{"compound": "wurtzite CdSe, space group P6₃mc (No. 186), doped with I at 2.78% of the Se sites (4.9×10^20 cm^-3)", "system": "ordered doping with neutral centers, lattice parameters constrained to undoped r2SCAN+rVV10 values, excluding spin-orbit coupling", "method": "r2SCAN", "remark": "not checked against measurements", "ΔE_VBM (doped minus undoped, host cores aligned) [eV]": -0.027, "unfolded weight at the valence band edge Ev [%]": 96, "atom-projected weight of I at the valence band edge EV [%]": 0.6, "conduction-band shift ΔEc relative to the undoped crystal, aligned at the host cores [eV]": -0.020, "unfolded spectral weight of the conduction band minimum [%]": 99, "I-projected weight of the conduction-band edge [%]": 0.7}
{"compound": "periodic bulk crystal of PbF2", "space_group": "Fm-3m", "system": "etch reaction PbF2(s) + PMe3(g) → PbF2(PMe3)(g)", "method": "RPBE//r²SCAN+rVV10", "remark": "only r2SCAN+rVV10 has a lab check's verdict", "overall reaction energy, normalized per atom removed [eV]": 0.81}